Formula  Case  Functional  Remark  E_vac − E_VBM [eV]
tungsten ditelluride  2D sheet, ε_biax = +3% in plane  HSEsol  -  5.17
HfSeS  2D sheet  HSE06@PBE  -  6.12
chromium germanium telluride  2D sheet  DFT (LDA)  -  5.16
Si3H  2D sheet, ε_biax = -2% in plane  BLYP  -  4.40
ordered GeS0.5Se0.5  2D sheet, ε_biax = +4.8% in plane  HSE06@PBE  -  5.54
ordered InSe0.5S0.5  2D sheet  DFT-r2SCAN  doubtful  6.35
GaSnSbS4  2D sheet  WC  doubtful  5.19
CoBrCl  2D sheet, ε_biax = +1.5% in plane  DFT-r2SCAN  -  6.82
HfW2S3Se3  sheet, +0.5% biaxial strain in its plane  DFT-PBE  -  5.63
Sn2S3Se  sheet  DFT-r2SCAN  doubtful  6.77
ordered In0.5Ga0.5Te  2D sheet  HSEsol  doubtful  5.85
germanium selenide  2D sheet  DFT-PBEsol  -  4.28
antimony selenide  2D sheet  DFT-PBEsol  -  5.17
WMoS2Se2  2D sheet, uniaxially strained by +1.6% along a shortest lattice vector  DFT-r2SCAN  -  5.72
ordered AlSe0.5S0.5  2D sheet, ε_biax = +3% in plane  DFT (LDA)  -  5.94
ordered MoSe0.5S1.5  2D sheet, uniaxially strained by +1.6% along a shortest lattice vector  DFT-r2SCAN  -  5.94
lead(II) oxide  2D sheet, uniaxial strain ε_yy = +3%, y in-plane and ⊥ shortest lattice vector  rSCAN  -  4.82
Bi2O2ClBr  2D sheet  DFT-PBEsol  -  7.21
AsSbSTe2  2D sheet, ε_biax = -1.5% in plane  DFT-PBEsol  doubtful  5.66
Al3In2GaSe6Te3  sheet  DFT-PBEsol  doubtful  5.45
ordered MoS0.5Se1.5  2D sheet, uniaxially strained by +2% along a shortest lattice vector  RPBE  doubtful  5.25
GeSb2Se2Te2  2D sheet  DFT (LDA)  doubtful  5.84
Sn2SbPCl2  2D sheet, lattice fixed to that of Sn2AsPCl2  HSE06@PBE  doubtful  5.09
GaSe  sheet  DFT-PBEsol  -  5.88
Hg3AsSe4I  2D sheet, ε_biax = +2% in plane  DFT (LDA)  doubtful  5.85
BiSb3S6  2D sheet  PBE+D3  doubtful  5.43
ZrSnS4  2D sheet, uniaxial strain ε_yy = +2.4%, y in-plane and ⊥ shortest lattice vector  HSE06@PBE  -  7.17
HfPtS4  sheet  HSE03  -  6.38
BiSbTe3  sheet  HSE06@PBE  -  5.24
ordered In0.75Ga0.25S  2D sheet, ε_biax = +1% in plane  PBE+D3  doubtful  6.31
phosphorus  2D sheet  PBEsol+D3(BJ)  -  4.80
WSTe  2D sheet  DFT-PBEsol  doubtful  4.04